DFT results

Ca4Rh7Bi6 in Im-3m, No. 229 / r2SCAN / quadrupole coupling size (Bi) 136 MHz / highest NQR line (Bi) 22.7 MHz
HfNi5Sb in P4/mmm, No. 123 / r2SCAN / electrons per atom (filled shells, Hf 5d) 3.2 / band centre from the Fermi level (filled shells, Hf 5d) -3.39 eV / electrons per atom (filled shells, Ni 3d) 8.9 / band centre from the Fermi level (filled shells, Ni 3d) -2.22 eV / electrons per atom (filled shells, Sb 5s) 1.7 / band centre from the Fermi level (filled shells, Sb 5s) -10.49 eV
Sr3Ir2C in C2/c, No. 15 / r2SCAN / mean Bader charge (Sr) 1.29 e / mean Bader charge (Ir) -1.45 e / mean Bader charge (C) -0.98 e
C3H3IO2 in Cmce, No. 64 / r2SCAN+rVV10 shifted to the HSE06 gap / onset of direct absorption at 1 per μm 3.62 eV / computed onset above band gap 0.02 eV / onset of direct absorption at 10 per μm 3.78 eV / direct absorption at 589 nm 0.00 per μm / efficiency of an ideal solar cell 0.5 μm thick by direct absorption 0.8 %
Tl2UF8 in I4/mmm, No. 139 / r2SCAN shifted to the HSE06 gap / refractive index at 589 nm (across c) 1.89 / refractive index at 589 nm (along c) 1.97
BiGaWO6 in P-31c, No. 163 / r2SCAN / elastic constant (C11) 283 GPa / elastic constant (C12) 134 GPa / elastic constant (C13) 101 GPa / elastic constant (C33) 174 GPa / elastic constant (C44) 69.9 GPa / elastic constant (C15) 26.2 GPa
K3AgMn2Cl9 in P-3m1, No. 164 / HSE06 / sizes of the largest moments within atomic spheres (Mn) 4.28 μB / sizes of the largest moments within atomic spheres (Ag) 0.18 μB
Tl2GaCrCl6 in P-1, No. 2 / r2SCAN+U+rVV10 / nearest neighbours (Cr–Cl) 2.36 Å / nearest neighbours (Ga–Cl) 2.74 Å / nearest neighbours (Tl–Cl) 3.26 Å
K4Er3ScO8 in R-3m, No. 166 / r2SCAN shifted to the HSE06 gap / refractive index at long wavelengths 1.81 / electronic permittivity 3.28 / refractive index at 589 nm 1.84 / birefringence at long wavelengths 0.071 / birefringence at 589 nm 0.076 / Abbe number 43
TlNiInBr6 in P312, No. 149 / r2SCAN+U+rVV10 / largest spin moment within a sphere 1.64 μB
YNiCu2Ga4 in R-3m / r2SCAN / electrons per atom (filled shells, Ga 4s) 1.1 / band centre from the Fermi level (filled shells, Ga 4s) -6.99 eV / electrons per atom (filled shells, Ga 4p) 2.4 / band centre from the Fermi level (filled shells, Ga 4p) -3.76 eV
Pd2AuF11 in Ibam, No. 72 / r2SCAN+rVV10 / hole mass (along a) 6.2 m_e / hole mass (along b) 9.1 m_e / hole mass (along c) 42 m_e